DFT results

Compound	Space group	Case	Theory	Remark	Result
(010) Bi$_2$IInS$_4$ surface	C2/m	thickness t = 7.9 Å	MACE-MPA-0 (machine-learned potential)	-	surface energy γ 0.22 J/m^2
Ba$_4$BiI$_5$	Immm	v$_{\mathrm{I}}$ (q = 0) center (6-fold site), 30 atoms per supercell	HSE06	-	avg. 1NN radial relaxation around the defect (+ outward, − inward) -0.100 Å; max. displacement of host atoms 0.397 Å
(110) GeRu$_2$Si surface	Fm-3m	thickness t = 6.3 Å	HSEsol	doubtful: it includes the strain energy of another functional's geometry	surface energy γ 1.97 J/m^2
S$_6$Sn$_2$Zr	P-31m	As$_{\mathrm{S}}$ center, substituted fraction x = 1/18	HISS	-	calculated largest energy gap near the Fermi level 1.294 eV; calculated HOMO-LUMO gap 1.294 eV; total spin moment m$_s$ of the cell 1 μB; maximum atom-resolved spin moment 0.497 μB
luzonite AsCu$_3$S$_4$	-	-	BEEF-vdW	-	average DOS within approximately ±0.4 eV of the Fermi level 0.229 states/eV per atom
Cd$_2$Se$_3$TeZn$_2$	Pm	Te$_{\mathrm{Cd}}$ (q = 0) center (site 3 of 4), supercell size: 32 atoms, reference: pure elements	r²SCAN	-	energy of formation 3.29 eV
Mg3La3PdAu2	P31m	Y substituting for La, 1 in 9	r²SCAN	-	cell parameter a 7.852 Å; lattice parameter c 4.164 Å; average bond length at the dopant site (11 nearest neighbors) 3.292 Å; lattice volume change on a per-atom basis -1.318 %
Ga$_3$Mg$_2$Pd$_2$	C2/m	-	WC	doubtful: it includes the strain energy of another functional's geometry	enthalpy of formation -0.54 eV/atom
Ag$_4$Ba$_3$Sn$_2$	C2/m	-	r²SCAN	without LO-TO splitting	highest-frequency Γ mode without LO–TO splitting 164 cm^-1
gamma-GaSe	-	Si$_{\mathrm{Se}}$ center (site 2 of 2), substituted fraction x = 1/14	HSE06+D3(BJ)	-	calculated HOMO-LUMO gap 0.625 eV
(101) Ga$_2$MoNb$_2$ surface	P4/mbm	thickness t = 7.8 Å	PBEsol	-	vacuum work function 4.10 eV
Ag$_3$Au$_4$Sn$_2$	C2/m	-	PBEsol	without LO-TO splitting	highest-frequency Γ mode without LO–TO splitting 143 cm^-1
PbZnTe2	R3m	sheet, 3 layers	rVV10	doubtful	valence band maximum below the vacuum level 5.29 eV
Mo$_2$NbTa	Cmm2	-	HSE06	-	calculated energy gap 0.00 eV
BaAg4As2	P42/mnm	-	PET-MAD-S 1.6 (machine-learned potential)	-	volume 21.6 Å³ per atom
CrV$_4$	R-3m	Va$_{\mathrm{V}}$ (q = 0) center (14-fold site), V-rich environment, 35 atoms per supercell	PET-OMAD-S (machine-learned potential)	-	energy of formation 3.08 eV